Calculated properties

Compound; Space group; Case; Method; Remark; Result
ZnNi(BO3)2; R-3; -; r2SCAN+U; -; mean atomic volume 8.5 Å^3/atom
Be11Co2; I-43m; spin-orbit: if heavy; phonons alone in r2SCAN, at 300 K; -; "phonon-limited electrical resistivity at 300 K 33.83 μΩ cm; conduction-electron mean free path at 300 K calculated with r2SCAN plus any correction for spin-orbit interaction 4.8 nm"
BeO4SiZn(01-12); R-3; -; r²SCAN; -; surface formation energy 1.13 J/m2
F3NO2Zn; P63/m; -; HSE06+D3; -; calculated band gap 4.91 eV
SiAs; C2/m; no spin; r2SCAN+rVV10; -; "crystal density 3.66 g/cm^3; atomisation energy per atom 4.03 eV per atom"
Mg2Zn5Al2(Br2Cl)2(OH)14F4; P-1; -; r2SCAN+rVV10 with independent particles and HSE06's gap, where absorption reaches 1 per μm; by direct transitions alone, 0.23 eV above the indirect gap; photon energy at α = 1 × 10⁴ cm⁻¹ 3.41 eV
SrAg4Sb2; R-3m; compare: mixture; LDA; -; DFT-LDA bandgap E_g 0.00 eV
CsCuGeSe3(100); P2221; -; r²SCAN; -; surface formation energy 0.16 J/m2
Lu3O12Tm5; R-3; -; r²SCAN; -; mean atomic volume 14.0 Å^3/atom
CrFe2LiO8V2; C2221; -; r2SCAN+U; -; mean atomic volume 10.3 Å^3/atom
α-NbO2; I41/a; (100) surface; r2SCAN+rVV10; -; WF 3.91 eV
Al6Ba3O16Si2; C2; -; PBEsol; -; E_f -3.04 eV per atom
thorium(IV) nitride (Th3N4); I-43d; -; r²SCAN; -; net magnetic moment μ 0.00 μB/atom
Ca3SnTe4; R-3m; -; HSE06; -; calculated band gap 1.86 eV
CuLi2S4V; I-42m; -; HSE06; -; calculated minimum direct band gap 1.86 eV
Bi3IrO7; Cmcm; (011) surface; r²SCAN; -; surface formation energy 0.68 J/m2